formula & space group & case & functional & remark & specific surface energy [J m⁻²] \\
\hline
tantalum diarsenide (TaAs$_2$) & C2/m & (001) facet, 20.2 Å thin film & r²SCAN & doubtful: it includes the strain energy of another functional's geometry & 1.91 \\
rhombohedral Sb & R-3m & (11-20) surface, 4.4 Å film & PET-MAD-S 1.6 (machine-learned potential) & - & 0.30 \\